crystal  space group  functional  compression modulus [GPa]
Ba2PtSn6  P-3m1, no. 164  r2SCAN meta-GGA  33